| Compound | Theory | Crystal density [g/cm³] | ΔE vs. competing phases [meV/atom] | Crystal binding energy relative to isolated atoms [eV per atom] | Fermi-level density of states [per eV per atom] | measured |
|---|---|---|---|---|---|---|
| δ′-NbN | DFT-r2SCAN | 8.33 | 27 | 6.92 | 0.17 | NbN (phase not stated): density 8.4 g/cm³ (298 K), cohesive energy 7.51 eV per atom |